zircon-type hafnium silicate, diffusion of interstitial platinum, path: the lowest for long-range travel along one line, charge 0 by DFT-r2SCAN (remark: not checked against measurements) → lowest principal value of the saddle's elastic dipole less the ground state's orientation average (positive if it expands the crystal) -0.4 eV, middle principal value of the saddle's elastic dipole less the ground state's orientation average (positive if it expands the crystal) 1.3 eV, highest principal value of the saddle's elastic dipole less the ground state's orientation average (positive if it expands the crystal) 6.5 eV
tetragonal Al2SbAs [P-4m2], palladium incorporated on the aluminum sublattice, atomically ordered alloy by r2SCAN+rVV10 with HSE06 band edges (remark: such peaks were too low in GaN) → emission peak if radiative (hole capture at charge -1) 0.69 eV
diamond cubic silicon, defect pair of substitutional sulfur and substitutional gold, charge +1, spin 1, about C3v symmetry, nucleus: Si with 4 Si at 2.35 to 2.36 Å, 5.9 Å from the atom with the most spin, mean of 3 alike by r2SCAN on HSE06 geometries (remark: the ground state is unsure; the isotropic part lacks core polarization) → isotropic ²⁹Si hyperfine coupling a -6.76 MHz, axial ²⁹Si hyperfine coupling b (A∥ = a + 2b) -1.45 MHz
isolated Ga adatom on Ni(111) by r2SCAN+rVV10 (remark: this method missed its lab check on barriers) → hopping diffusion barrier in the easiest direction 0.077 eV
amorphous form of Ga2O3, Ga atom (bonded to 4 O; 3.64 Å from the defect) at an O vacancy holding one H (charge +1; as H on metal; the missing O was bonded to 3 Ga; nearest metals Ga at 1.9 Å, Ga at 2.2 Å, Ga at 2.2 Å, Ga at 3.2 Å and Ga at 3.4 Å) by DFT-r2SCAN (remark: such values missed their lab check; a learned potential made the glass) → quadrupole coupling C_Q of ⁷¹Ga -17.6 MHz, field-gradient asymmetry η 0.52
V_O+H near the 4H-SiC(0001)/Al2O3 interface, 0.8 Å inside the amorphous Al2O3 layer from interface 1, which it forms with the Si face ((0001)) of 4H-SiC by DFT-HSE06 (remark: one site in one model) → net spin moment (charge state +1) 0.00 μB, length of the H atom's shortest bond, to Si (charge state +1) 1.524 Å, intrinsic atomic orbital (IAO) charge of the H atom (charge state +1) -0.17 e
tetragonal lead titanate [P4mm], arsenic incorporated on the oxygen sublattice, substitutional site 1b, coordination number 1 with Ti ligands, mean bond length at the site 1.76 Å by r2SCAN with HSE06 band edges (remark: this method missed its lab check) → highest stable charge 7 e
hexagonal gallium nitride, defect pair of interstitial fluorine and iron incorporated on the gallium sublattice, spin magnetic moments of 4 and 5 μB in charge states 0 and -1, respectively by r2SCAN + one-dimensional multiphonon theory with HSE06 coupling (remark: the same atoms are lower as another defect; from an extrapolated curve; near or past the s-wave limit, so it only shows fast capture; such values missed their lab check badly, and real capture can be far faster) → direct multiphonon capture cross-section at 300 K (hole capture at charge -1) 5.3e-14 cm²
Mg on Ti's site in amorphous TiSi, mean over sites by PBEsol on r2SCAN geometries (remark: not checked against measurements; a learned potential made the glass; sites were chosen for an easy hop of the host's atom) → binding energy to a neighbouring Ti vacancy (positive if they attract) 0.09 eV
Si on Ga's site with added H near the interface of Si3N4 on the polar faces of GaN, 3.3 Å from the Si3N4/Ga-face GaN(0001) interface (interface 1), on the GaN side by TASK (remark: one site in one model; the passivant doesn't stay bonded at the defect; its depth differs with its charge; the same calculation in HSE06 missed its lab check) → transition level above valence band of GaN (+2/+1) 2.12 eV, transition level above valence band of GaN (+1/0) 2.26 eV
4H-SiC [P63mc], Al on Si's site next to B on C's site, 4H polytype, charge +4, C3v symmetry by PBEsol at r2SCAN's lattice → mean distance from B to 4 C neighbours (for the defect's B) 1.756 Å
near-interface Ga dangling bond with three N back-bonds at SiO2 on both polar faces of GaN, 0.7 Å into the GaN from interface 1, the Ga face, (0001), of GaN against SiO2, total charge 0, reaction: Ga-Cl + H2O → Ga-OH + HCl by r2SCAN + harmonic transition-state theory (remark: one path at one site in one model; only H's modes are counted, with one too many at the saddle; no tunnelling; not checked against measurements) → kinetic isotope effect on the forward rate, hydrogen over deuterium (at 125 °C) 2.1, kinetic isotope effect on the forward rate, hydrogen over deuterium (at 400 °C) 1.4, kinetic isotope effect on the reverse rate, hydrogen over deuterium (at 125 °C) 1.2, kinetic isotope effect on the reverse rate, hydrogen over deuterium (at 400 °C) 1.1
clean AlSb (110), neutral Sn atom on Al's site, slab model with a 1.61 nm² lateral cell by rev-vdW-DF2//r2SCAN+rVV10 (remark: r2SCAN+rVV10 missed its lab check) → segregation energy from the sixth atomic layer to the top atomic layer (negative if favourable) -0.80 eV, segregation energy from the sixth atomic layer to the second atomic layer (negative if favourable) -0.26 eV, segregation energy from the sixth atomic layer to the third atomic layer (negative if favourable) -0.22 eV, segregation energy from the sixth atomic layer to the fourth atomic layer (negative if favourable) -0.12 eV
HZO (HfZrO4) [Pc], defect pair of interstitial hydrogen and silicon incorporated on the hafnium sublattice, polar orthorhombic phase, Hf and Zr in alternate (001) planes, charge 0, spin 1/2, about C1 symmetry, nucleus: H with 1 O at 1.00 Å, part of the defect, 1.89 Å from the atom with the most spin by DFT-HSE06 (remark: this charge is never the stable one) → principal ¹H hyperfine value (smallest in size) -40.4 MHz, principal ¹H hyperfine value (middle in size) -41.7 MHz, principal ¹H hyperfine value (largest in size) 66.6 MHz
wurtzite AlN [P63mc], C on N's site next to Hf on Al's site, charge +1, spin 1/2, about C3v symmetry, nucleus: C with 3 Al at 1.97 Å and 1 Hf at 2.09 Å, part of the defect and with the most spin by DFT-HSE06 → principal ¹³C hyperfine value (smallest in size) -3.15 MHz, principal ¹³C hyperfine value (middle in size) -3.15 MHz, principal ¹³C hyperfine value (largest in size) 174 MHz, core-polarization part of the isotropic ¹³C hyperfine coupling -66.5 MHz
vapor-phase conversion of SnCl2 and SiF4 into SnClF and SiClF3 by exchange of ligands by transition-state theory with Eckart tunneling on CCSD(T)//ωB97X-D3(BJ) (remark: not checked against measurements; its basis overbinds saddles with such heavy atoms, so the barrier is probably too low) → log10 of the rate constant in cm³ molecule⁻¹ s⁻¹ (100 °C, high-pressure limit) -24.4, log10 of the rate constant in cm³ molecule⁻¹ s⁻¹ (200 °C, high-pressure limit) -22.2, log10 of the rate constant in cm³ molecule⁻¹ s⁻¹ (300 °C, high-pressure limit) -20.8, log10 of the rate constant in cm³ molecule⁻¹ s⁻¹ (400 °C, high-pressure limit) -19.8
TaSi2 [P6222], free-standing 0.78 nm thick (10-10) film, 11 atomic layers, both faces Si-terminated and cut 0.66 Å above the next Si layer by RPBE on rescaled r2SCAN geometries (remark: not checked against measurements) → excess energy over the bulk crystal (0 K, surplus atoms referred to diamond Si) 0.419 eV/atom, excess energy per nominal surface area (0 K, surplus atoms referred to diamond Si) 1.79 J/m²
rhombohedral indium gallium zinc oxide (ZnInGaO4) [R3m], silver incorporated on the gallium sublattice, ordered structure, neutral defects, concentration 1 × 10²⁰ cm⁻³, directionally averaged by PBEsol (partly with r2SCAN force constants) + T-matrix and Boltzmann transport (remark: the same calculation in r2SCAN missed its lab check; the real, disordered material conducts heat much less well) → lattice thermal conductivity at 300 K (with only the defect's mass change) 22.2 W/(m K), lattice thermal conductivity at 300 K (with only the defect's force-constant change) 19.5 W/(m K)
corundum (alumina), defect pair of yttrium incorporated on the aluminum sublattice and fluorine incorporated on the oxygen sublattice, defect charge of +1 by DFT-r2SCAN → Bader charge of O (one atom 3.1 Å from the defect's centre) -1.59 e, Bader charge of O (mean over 2 atoms 3.3 Å from the defect's centre) -1.67 e, Bader charge of O (one atom 3.5 Å from the defect's centre) -1.68 e, Bader charge of O (mean over 2 atoms 3.6 Å from the defect's centre) -1.67 e, Bader charge of O (one atom 3.8 Å from the defect's centre) -1.67 e, Bader charge of O (mean over 2 atoms 4.0 Å from the defect's centre) -1.67 e
the reaction cyclo[C(CHCHO)CHCHCHCH]* + O* → cyclo[C(CHCO)CHCHCHCH]* + OH* on Rh(100) by r2SCAN+rVV10//rev-vdW-DF2 (remark: the same calculation in rev-vdW-DF2 missed its lab check) → activation barrier from the separately adsorbed reactants 1.19 eV
cubic yttrium oxide [Ia-3], tin incorporated on the yttrium sublattice, 6-fold O-coordinated Y site, mean distance 2.28 Å, total magnetic moment 1 μB for q = -2 and 0 μB for q = -3 by DFT-r2SCAN (remark: one charge is never the lowest (negative U); the host also self-traps holes; such values missed their lab check) → emission width at 0 K (hole capture at charge -3) 0.46 eV
amorphous gallium tin oxide (Ga:Sn = 1:1 in atomic ratio) with interstitial hydrogen by HISS (remark: a learned potential made the glass; not checked against measurements; only 5 of 12 sites gave a value) → standard deviation over sites of the lowest single-hop barrier (charge -1, from H on metal to a hydroxyl) 0.30 eV
bare Ge(100), with buckled dimers (p(2×2)), S atom (bonded to 2 C) of intact adsorbed thiophene, coverage 0.78 per nm² by HSE06 ΔSCF on r2SCAN+rVV10 geometries (remark: its lab check passed, but had no case like this; less sure, as electrons probably drifted into a level that the hole pulls down) → core-level S 2p3/2 binding energy (from the vacuum level of the adsorbate-free surface, calibrated to one measured line) 167.45 eV
cubic titanium carbide (TiC) [Fm-3m], tin incorporated on the carbon sublattice, element-rich limits at μ_i = μ_i(pure element) or where a vacancy formation energy reaches zero, other compounds neglected by DFT-r2SCAN (remark: not checked against measurements) → solution energy (Ti-rich, Sn from bulk Sn) 6.06 eV, solution energy (C-rich, Sn from bulk Sn) 6.87 eV